Simulation summary

compound; space group; case; theory; result
ZrGeSSe3; Cmc2_1, no. 36; Ta_{Zr}, 1/6 substitution; r2SCAN+D3(BJ); "total spin moment per cell 1 Bohr magnetons; max. atomic spin moment ms 0.483 Bohr magnetons"
Ag3Te (0001) surface; P6_3/mmc, no. 194; 9.5 Å thin film; r2SCAN+SOC; work function Φ 4.23 eV